First-principles data

r2SCAN+D3(BJ) gives AsP3 (#2) an isotropic shear modulus μ (Hill approximation) of 23.13 GPa, an E_Hill of 56.65 GPa, a ΔE_mix vs. Cmce P and Cmce As of 22.04 meV per atom and a ν_VRH of 0.225.
mBEEF gives ordered Mg0.2Cd0.8S (#119) a computed smallest valence-to-conduction band gap at the same k-point of 2.211 eV.
HSEsol+SOC gives WPt3 (#59) a computed energy gap of 0.00 eV.
MVS gives K substituting for Rb in RbHS (R3m) (1 in 12) a computed largest energy gap near the Fermi level of 4.214 eV and a computed energy of the lowest unoccupied state relative to the highest occupied state of 4.214 eV.